formula & case & functional & remark & result \\
\hline
amorphous SiO₂ film surface with an areal OH density of 4.1/nm² & reaction O-H* + MoO2Cl2 → O-MoO2Cl* + HCl at a full inhibitor layer of dichlorodimethylsilane (bound by SiMe2Cl2 + H* → SiC2H6Cl* + HCl; 2.8 per nm²), less one molecule per cell,, at a gas pressure of 10 Pa, in a 1.45 nm² simulation cell & transition-state theory on ωB97M-V//r²SCAN+rVV10 & not checked against measurements; one patch of a glass that a learned potential made; the slab has a lower form; with estimated vibrations & Arrhenius activation energy of the reaction from the adsorbed state (400 °C) 1.01 eV; log10 of the rate constant of the reaction from the adsorbed state in s⁻¹ (400 °C) 5.7; log10 of the reverse rate constant in s⁻¹ (400 °C) 8.5; log10 of the reaction probability per collision (400 °C) -6.6 \\
interstitial H near the interface of amorphous Al2O3 on amorphous In3GaZn2O8 & 5.8 Å into the amorphous Al2O3 from interface 1, bonded to 1 O at charge +1, bonded to 2 Al at charge -1, Fermi level at the VBM of amorphous In3GaZn2O8, against H2 molecules & HISS & one site in one model; its depth differs with its charge; not checked against measurements & formation energy (charge +1) -3.18 eV; formation energy (charge -1) 4.99 eV \\